First-principles data

| Formula | Space group | Method | Remark | Computed electronic band gap [eV] |
|---|---|---|---|---|
| Tb2Te2Se | Pnma | HSE06 | 4f levels left out | 0.82 |
| RhTa6S2 | I4/mmm | rev-vdW-DF2 | - | 0.00 |